First-principles data

With r2SCAN-D4/SMD//B3LYP-D4, we obtain for the aqueous cleavage of the Si-Si bond of SiH2F-SiH3 (a cluster model of silicon) by OH⁻ with N(CH3)4⁺ (3 further explicit waters, etchant at 1 mol/L, its parts already together, associative path) (remark: this method missed its lab check; the change with temperature is unreliable; rough, as its top isn't a saddle) a per-bond log10 TST rate (rate in s⁻¹) for 1 M preassociated etchant at T = 80 °C of 7.5.
With LC-ωPBE-D3(BJ)/SMD//B3LYP-D4, we obtain for Sc–N bond scission in ScCl2(H2O)-NHSc(OH)2(H2O), a molecular model of ScN, via acidic hydrolysis with H3O⁺ in water (hydrolysis reaction, 3 additional explicit waters, etchant concentration 1 mol/L) (remark: this method missed its lab check; the change with temperature is unreliable; the metal has fewer neighbors than in many solids, so may react far more easily than its film; the metal may hold too few waters; ωB97M-V's barriers on metals are below measured ones; forms with a further bridge, which can be much lower, were left out) a log10 of the pseudo-first-order Eyring rate constant per bond in s⁻¹ at 80 °C and 1 mol/L etchant of 2.8 and a log10 of the pseudo-first-order Eyring rate constant per bond in s⁻¹ at 160 °C and 1 mol/L etchant of 4.5.
With LC-ωPBE-D3(BJ)/SMD//B3LYP-D4, we obtain for the aqueous cleavage of the Si-F bond of Si(OH)3-F by OH⁻ (2 further explicit waters, etchant at 1 mol/L, associative path) (remark: this method missed its lab check; the change with temperature is unreliable) a log10 of the pseudo-first-order Eyring rate constant per bond in s⁻¹ at 80 °C and 1 mol/L etchant of 4.9.
Calculations on Al–N bond scission in aqueous Al(OH)2(H2O)-NHAl(OH)2(H2O), a molecular model of AlN, by H2O with the aid of NH3 (hydrolysis reaction, 3 additional explicit waters, etchant concentration 1 mol/L) with r2SCAN-D4/SMD//B3LYP-D4 (remark: this method missed its lab check; the change with temperature is unreliable; the metal has fewer neighbors than in many solids, so may react far more easily than its film; the metal may hold too few waters; ωB97M-V's barriers on metals are below measured ones; forms with a further bridge, which can be much lower, were left out) yield a log10 of the pseudo-first-order Eyring rate constant per bond in s⁻¹ at 80 °C and 1 mol/L etchant of 6.4.
Calculations on water-induced Si–Cl bond scission in the Si(SiH3)3–Cl cluster model of post-halogen-etch Si in aqueous media (associative mechanism, in pure water, 4 extra water molecules treated explicitly) with PBE0-D3(BJ)/SMD//B3LYP-D4 (remark: this method missed its lab check; the change with temperature is unreliable) yield a base-10 logarithm of the per-bond Eyring rate (s⁻¹) in neat water at 80 °C of 6.5 and a base-10 logarithm of the per-bond Eyring rate (s⁻¹) in neat water at 160 °C of 6.1.
With ωB97M-V/C-PCM//B3LYP-D4, we obtain for the reaction in water in which HF and H3O⁺ jointly split the Sn–N bond of a Sn(OH)3-NHSn(OH)3 cluster mimicking an oxidized tin nitride surface (pathway with the new ligand coordinating to the metal first, 3 additional explicit waters, preformed etchant complex at 1 mol/L) (remark: this method missed its lab check; the metal has fewer neighbors than in many solids, so may react far more easily than its film; the metal may hold too few waters; ωB97M-V's barriers on metals are below measured ones; forms with a further bridge, which can be much lower, were left out) a per-bond log10 TST rate (rate in s⁻¹) for 1 M preassociated etchant at T = 25 °C of -1.6.
With PBE0-D3(BJ)/SMD//B3LYP-D4, we obtain for the oxidation of the Ge–Ge bond in the Ge model cluster Ge(GeH3)(OH)F-GeH3 by aqueous H2O2 (microsolvated by 3 additional H2O, c(etchant) = 1 mol/L, oxidation in multiple steps) (remark: this method missed its lab check; the change with temperature is unreliable; ωB97M-V's barriers for Ge and SiGe are far above those from measured etch rates) a log10 of the pseudo-first-order Eyring rate constant per bond in s⁻¹ at 80 °C and 1 mol/L etchant of -4.3.
Calculations on the aqueous cleavage of the Si-O bond of Si(OH)2-O in the ring Si(OH)2O(SiH2O) (a cluster model of strained SiO2) by F⁻ with NH4⁺ (associative mechanism, 3 additional explicit waters, preformed etchant complex at 1 mol/L) with PBE0-D3(BJ)/SMD//B3LYP-D4 (remark: this method missed its lab check; the change with temperature is unreliable) yield a per-bond log10 TST rate (rate in s⁻¹) for 1 M preassociated etchant at T = 80 °C of 7.9.
With ωB97M-V/C-PCM//B3LYP-D4, we obtain for the aqueous-phase Ge–Ge cleavage reaction of Ge(GeH3)(OH)2-GeH3 (a cluster model for Ge) with F⁻ (extra explicit waters: 6, etchant: 1 M, mechanism: associative) (remark: this method missed its lab check; the change with temperature is unreliable; ωB97M-V's barriers for Ge and SiGe are far above those from measured etch rates) a log10 of the pseudo-first-order Eyring rate constant per bond in s⁻¹ at 80 °C and 1 mol/L etchant of -3.2.
Calculations on the breaking of the Si-N bond by HF2⁻(aq) in SiN_x modeled as the cluster SiF3-NHSiH3 (extra explicit waters: 4, etchant: 1 M, mechanism: associative) with r2SCAN-D4/SMD//B3LYP-D4 (remark: this method missed its lab check; the change with temperature is unreliable; ωB97M-V's Si-N barriers are far below those from measured etch rates) yield a log10 of the pseudo-first-order Eyring rate constant per bond in s⁻¹ at 80 °C and 1 mol/L etchant of 7.9.
With ωB97M-V/C-PCM//B3LYP-D4, we obtain for the aqueous Y(OH)2(H2O)-OY(OH)2(H2O) + F⁻ reaction (Y–O cleavage, Y2O3 cluster model) (1 M etchant, 3 more waters treated explicitly, bond from the metal to the incoming group forms first) (remark: this method missed its lab check; the change with temperature is unreliable; rough, as its top isn't a saddle; the metal has fewer neighbors than in many solids, so may react far more easily than its film; the metal may hold too few waters; ωB97M-V's barriers on metals are below measured ones; forms with a further bridge, which can be much lower, were left out) a log10 of the pseudo-first-order Eyring rate constant per bond in s⁻¹ at 80 °C and 1 mol/L etchant of 8.5.
Calculations on the aqueous-phase H2O2/NH3 oxidation of the Si–Si bond in a SiH2F-SiH3 cluster representing silicon (nonconcerted oxidation, 3 additional explicit H₂O, 1 M preformed etchant complex) with r2SCAN-D4/SMD//B3LYP-D4 (remark: this method missed its lab check; the change with temperature is unreliable) yield a per-bond log10 TST rate (rate in s⁻¹) for 1 M preassociated etchant at T = 80 °C of 8.8.
With LC-ωPBE-D3(BJ)/SMD//B3LYP-D4, we obtain for the aqueous cleavage of the Y-O bond of Y(OH)F(H2O)-OY(OH)2(H2O) (a cluster model of Y2O3) by H3PO4 (3 further explicit waters, etchant at 1 mol/L, a path on which the metal first binds the new group) (remark: this method missed its lab check; the change with temperature is unreliable; the vibrations don't confirm a saddle; the metal has fewer neighbors than in many solids, so may react far more easily than its film; the metal may hold too few waters; ωB97M-V's barriers on metals are below measured ones; forms with a further bridge, which can be much lower, were left out) a log10 of the pseudo-first-order Eyring rate constant per bond in s⁻¹ at 80 °C and 1 mol/L etchant of 6.9 and a log10 of the pseudo-first-order Eyring rate constant per bond in s⁻¹ at 160 °C and 1 mol/L etchant of 7.8.
With PBE0-D3(BJ)/SMD//B3LYP-D4, we obtain for the aqueous cleavage of the Si-O bond of Si(OH)3-OC(O)CH3 (a cluster model of deposited SiO2) by OH⁻ (3 further explicit waters, etchant at 1 mol/L, associative path) (remark: this method missed its lab check; the change with temperature is unreliable) a log10 of the pseudo-first-order Eyring rate constant per bond in s⁻¹ at 80 °C and 1 mol/L etchant of 4.6.
With LC-ωPBE-D3(BJ)/SMD//B3LYP-D4, we obtain for the aqueous cleavage of the Si-O bond of Si(CH3)3-OH (a cluster model of a low-k organosilicate) by OH⁻ (extra explicit waters: 3, etchant: 1 M, mechanism: associative) (remark: this method missed its lab check; the change with temperature is unreliable) a log10 of the pseudo-first-order Eyring rate constant per bond in s⁻¹ at 80 °C and 1 mol/L etchant of -1.3.
Calculations on the wet-chemical oxidation of the Ge-Ge bond in a GeH2(GeH3)-GeH3 cluster representing germanium by aqueous HO2⁻ (+6 explicit H2O, 1 M etchant, 1-step oxidation) with PBE0-D3(BJ)/SMD//B3LYP-D4 (remark: this method missed its lab check; the change with temperature is unreliable; ωB97M-V's barriers for Ge and SiGe are far above those from measured etch rates) yield a log10 of the pseudo-first-order Eyring rate constant per bond in s⁻¹ at 80 °C and 1 mol/L etchant of -5.6.